Simulation summary

LDA gives lithium- and titanium-codoped wurtzite GaN, with 8.33% and 16.7% of cation sites occupied, respectively (zero external stress, random alloy modelled by one Ga36Ti8Li4N48 SQS, no domain walls) (remark: the same calculation in r2SCAN+rVV10 missed its lab check) a d33 of 5.5 pm/V, a d31 of -2.3 pm/V, a d15 of -2.9 pm/V and an effective d33,f of a film clamped by its substrate, along c of 3.85 pm/V.
HSE06 gives polar orthorhombic (Pca21) HfO2 with Mg on 6.25% of the cation sites and W on 6.25% of the cation sites (stress-free, one quasi-random Hf28Mg2W2O64 cell, single domain, axis 1 the long one and 3 along the polarization as counted from fluorite) (remark: not checked against measurements) a d33 of -1.9 pm/V, a d31 of -7.9 pm/V, a d32 of -1.1 pm/V, a d15 of -5.9 pm/V, a d24 of 5.6 pm/V and an effective d33,f of a film clamped by its substrate, along c of -3.83 pm/V.